Simulation summary

amorphous In2O3, In atom (bonded to 6 O at 2.12 to 2.23 Å) (the higher in coupling of 2 such), defect-free, quenched sample 6 by r2SCAN (remark: such values missed their lab check, which had only other elements; a learned potential made the glass) -> indium-115 quadrupolar coupling C_Q 96 MHz, quadrupolar asymmetry parameter η<sub>Q</sub> 0.41
non-polar Pbcn phase of HfO<sub>2</sub> with 9.38% of the cations replaced by Sc and 9.38% by P, stress-free, one quasi-random Hf26Sc3P3O64 cell by r2SCAN+rVV10 (remark: not checked against measurements) -> ΔE vs. Pca2_1 64.7 meV per formula unit
SiO<sub>2</sub>(101) (α-cristobalite, single SiOH: 4.9 nm⁻²), C atom (in a molecule with no bond to the surface; bonded to H and 2 C; one of 5 alike) of intact adsorbed SiPh(OMe)3, coverage 0.61 per nm² by PBEsol ΔSCF on r2SCAN+rVV10 geometries (remark: not checked against measurements) -> core-level C 1s binding-energy shift (relative to C bonded to H and 2 C in gaseous SiPh(OMe)3, a mean over 5 such atoms) 0.78 eV
P on W's site in amorphous WN, mean over sites by RPBE on r2SCAN geometries (remark: not checked against measurements; a learned potential made the glass; only 1 site gave a value; sites were chosen for an easy hop of the host's atom) -> impurity–vacancy binding energy with a neighboring V_W (positive values mean attraction) -0.16 eV, excess activation energy of vacancy-mediated hopping over W's own (hop barrier difference less vacancy binding) -1.36 eV
polar orthorhombic (Pca21) HfO2 with Ba on 3.12% of the cation sites and Mo on 3.12% of the cation sites, stress-free, one quasi-random Hf30BaMoO64 cell, uniform polarization reversal through the tetragonal structure by LDA (remark: not checked against measurements) -> ferroelectric switching barrier 55.1 meV per formula unit, energy of the switched state referenced to the as-built state, dopants staying on the same sites -12.6 meV per formula unit, c-axis spontaneous polarization, half the polarization change on switching 55.9 μC cm⁻²
a-InGaZnO<sub>4</sub> model prepared by cooling at 3 K/ps, O atom (of those within 4 Å) whose 1s level changes most at interstitial H (charge -1) by LAK ΔSCF on r2SCAN geometries (remark: not checked against measurements; a learned potential made the glass; most sites include a lasting rearrangement of the glass; most sites probably have a lower form) -> 1σ width of the O 1s core-level shift (CLS) distribution for 31 sites 0.41 eV
the gas-phase ligand exchange Ta(CH3)2F3 + Al(CH3)3 → Ta(CH3)3F2 + Al(CH3)2F by r2SCAN-D4//ωB97X-D3(BJ) (remark: not checked against measurements) -> enthalpy of reaction at 298 K -13.4 kJ/mol
Al3Zr (space group I4/mmm), interstitial C next to a vacancy of Al, vacancy on the 4c Al site, D023 structure by PBEsol + defect scattering theory (remark: not checked against measurements) -> direction-averaged residual resistivity per atomic percent in the dilute limit 19.3 μΩ cm per at.%
a-InGaO (In:Ga = 1:1), In atom (bonded to 6 O; to 5 O without the defect; 2.85 Å from the defect) at an O vacancy (charge +2; the missing O was bonded to 1 In and 2 Ga; nearest metals In at 2.2 Å, Ga at 2.4 Å, Ga at 2.8 Å, In at 2.9 Å and In at 3.4 Å) by r2SCAN (remark: not checked against measurements; a learned potential made the glass; includes a lasting rearrangement of the glass; without the cell's charged background, about 0.2 eV higher per unit of positive charge; with the core hole its sign may differ) -> In 1s binding energy shift without final-state effects, relative to the In average in the defect-free film 0.19 eV, initial-state ΔBE(In 1s) vs. the same atom without the defect 0.21 eV
3C-silicon carbide, vanadium at the C position, charge +1, 2 unpaired electrons, V relaxed off the site, like an interstitial beside a vacancy by PBEsol (remark: sensitive to a small gap between the defect's levels) -> minimum principal value of the onsite force-constant tensor Φ<sub>ii</sub> of the vanadium atom 11.9 eV/Å², intermediate principal on-site spring constant k<sub>mid</sub> of vanadium 30.0 eV/Å², V self-force constant along the stiffest principal axis 30.5 eV/Å²
gaseous Ru(OH), name: hydroxoruthenium by binary-encounter-Bethe (BEB) theory on G0W0 levels//ωB97X-D3(BJ) (remark: not checked against measurements) -> maximum total EI cross section 10.1 Å², electron energy at the ionization cross section maximum 72 eV
Ge vacancy with added 3 H near the interface of pseudomorphic Si0.5Ge0.5 on Si(001), 3.5 Å into the Si0.5Ge0.5 from interface 1 by r2SCAN (remark: one site in one model; this method missed its lab check) -> relaxed Si-H bond length, charge -1 1.471 Å, harmonic Si-H stretch wavenumber, charge state -1 2272 cm-1, anharmonic ν(Si-H), q = -1 2192 cm-1, harmonic ν(Si-D) at q = -1 1635 cm-1, anharmonic Si–D stretching-mode wavenumber (q = -1) 1593 cm-1
cyclo[C(CH<sub>3</sub>)N(CH<sub>3</sub>)SiN(CH<sub>3</sub>)] adsorbed on Ni/Si-terminated NiSi(010) (axes b < a < c) by rev-vdW-DF2 -> longest C-N bond length in the adsorbate 1.53 Å, longest N-Si bond length in the adsorbate 2.02 Å
a free-standing (010) film of 6 cation layers cut from antipolar orthorhombic (Pbca) Hf0.5Zr0.5O2, indexed on a 10.0 × 5.2 × 5.1 Å cell, Hf and Zr in alternate planes, with 2 HF taken up on each face per 51 Å² cell by r2SCAN+rVV10 (remark: not checked against measurements; sensitive to the arrangement of H; the k-mesh can miss a band edge) -> EA (bulk band edge, higher-vacuum-level surface) 3.35 eV, bulk-based EA of the surface with the lower E<sub>vac</sub> 3.28 eV
the aqueous cleavage of the Sc-O bond of ScF2(H2O)-OSc(OH)2(H2O) (a cluster model of Sc2O3) by water, 3 further explicit waters, in pure water, hydrolysis by LC-ωPBE-D3(BJ)/SMD//B3LYP-D4 (remark: this method missed its lab check; includes the metal's uptake of water; the metal may hold too few waters; forms with a further bridge, which can be much lower, were left out) -> Gibbs free energy of the reactant complex relative to the separated reactants at 25 °C -82.7 kJ/mol, Gibbs free energy of activation for Sc–O bond cleavage at 25 °C relative to the separated reactants -36.9 kJ/mol, Gibbs free energy of the product complex relative to the separated reactants at 25 °C -53.6 kJ/mol
Cu (space group Fm-3m), Co-Cl pair (Co on Cu's site and Cl on Cu's site), 108-site supercell, 2.37 Å apart, on lattice sites 2.53 Å apart, sharing 4 host neighbours by PBEsol on rescaled r2SCAN geometries (remark: the same calculation in r2SCAN missed its lab check on indium's pairs in Cu and Ag) -> binding energy E<sub>b</sub> (positive values indicate an attractive interaction) 0.061 eV
Ca and Zr co-doped wurtzite AlN (16.7% and 16.7% of cation sites, respectively), (0001) film at -1% biaxial strain, one quasi-random Al32Ca8Zr8N48 cell, lowest unconstrained path found for polarization reversal in 48 formula units by LDA (remark: not checked against measurements) -> ferroelectric switching barrier 30.2 meV per formula unit
dissociation of adsorbed CHCHCHCCHCH into adsorbed CHCHCCHCHC and H on Rh(100) by harmonic transition-state theory on r2SCAN+rVV10//rev-vdW-DF2 (remark: the same calculation in rev-vdW-DF2 missed its lab check on barriers) -> base-10 logarithm of the forward reaction rate constant in s⁻¹ at 200 °C 8.5, base-10 logarithm of the forward reaction rate constant in s⁻¹ at 300 °C 9.4, base-10 logarithm of the forward reaction rate constant in s⁻¹ at 400 °C 10.0, common logarithm of the rate constant of the back reaction in s⁻¹ per site, at 300 °C and unit coverages 6.0
Al5 W1 (space group No. 182), (Va<sub>Al</sub> + O<sub>i</sub>) complex, vacancy on the 6g Al site by RPBE (remark: not checked against measurements) -> formation energy above that of the most favorable O site, at the Al-rich extreme where the formation energy of a native defect falls to zero 1.29 eV, formation energy above that of the most favorable O site, at the W-rich extreme where the formation energy of a native defect falls to zero 0.81 eV, relative formation energy of O (most stable site = 0) at chemical potentials midway between the two limits 1.05 eV
hexagonal germanium dioxide, Co interstitial migration, path: the lowest for long-range travel along one line, charge +2 by r2SCAN (remark: a rival form or path lies close; the supercell may bias an open shell's anisotropy; not checked against measurements) -> slope of migration energy vs. tensile biaxial strain in the (001) plane -9 meV/%, lowest (signed) strain coefficient of the migration energy among orientations, under uniaxial tension along [100] -24 meV/%, highest change in migration barrier per unit tensile strain over all orientations, uniaxial stress along [100] 36 meV/%
3.12 cat.% Mg-doped tetragonal HfO<sub>2</sub> (P42/nmc) with 1.56% compensating plus 3.12% uncompensated vacancies on the O sites, stress-free, one quasi-random Hf31MgO61 cell by LDA (remark: the same calculation in r2SCAN+rVV10 missed its lab check; the tetragonal cell is distorted, and is tetragonal only on average; the cell is held, and may deform if free; linear only in small fields; functionals disagree widely; the atoms moved further after the cell was relaxed, which leaves some stress) -> mean static relative permittivity at constant strain 30.3, lowest eigenvalue of the clamped static dielectric tensor 20.3, ε<sub>2</sub>^S (static, ε<sub>1</sub>^S ≤ ε<sub>2</sub>^S ≤ ε<sub>3</sub>^S, principal values) 29.9, largest principal static relative permittivity ε^S 40.7
Al3 Ru2 (space group No. 139), Ar interstitial migration, in the fastest direction, within the (001) plane by RPBE + harmonic transition-state theory on rescaled r2SCAN geometries and vibrations (remark: not checked against measurements; the small cell strains the interstitial, raising its energy; the small cell strains the saddle, raising its energy; a lower path may have been missed; most of the impurity would be trapped at vacancies, so a measured diffusivity would be lower) -> log10 of the diffusion coefficient in m²/s at 100 °C -12.8, log10 of the diffusion coefficient in m²/s at 400 °C -10.1, log10 of the diffusion coefficient in m²/s at 800 °C -8.8, Arrhenius activation energy E<sub>a</sub> of diffusion at 400 °C 0.45 eV, base-10 logarithm of the Arrhenius prefactor for diffusion in m²/s at 400 °C -6.7
a-In–Ga–Zn–O with cation ratio In:Ga:Zn = 1:2:1, O atom (bonded to 3 Ga; 2.45 Å from the defect) at an O vacancy (charge +2; the missing O was bonded to 1 In and 3 Ga; nearest metals In at 2.0 Å, Ga at 2.3 Å, Ga at 2.3 Å, Ga at 2.6 Å and Ga at 3.4 Å) by HSE06 on r2SCAN geometries (remark: such values missed their lab check; a learned potential made the glass; includes a lasting rearrangement of the glass) -> nuclear quadrupole coupling constant C_Q of ¹⁷O 5.85 MHz
OH⁻-induced splitting of Ti(OH)<sub>3</sub>-OTi(OH)<sub>3</sub> (TiO<sub>2</sub> model cluster) at its Ti–O bond under aqueous conditions, no further explicit waters, etchant at 1 mol/L, hydrolysis by PBE0-D3(BJ)/SMD//B3LYP-D4 (remark: this method missed its lab check; the change with temperature is unreliable; the metal has fewer neighbors than in many solids, so may react far more easily than its film; the metal may hold too few waters; with so few waters the barrier may be far off; ωB97M-V's barriers on metals are below measured ones; forms with a further bridge, which can be much lower, were left out) -> log10 k (Eyring, per bond, k in s⁻¹, 80 °C, 1 M etchant) 7.2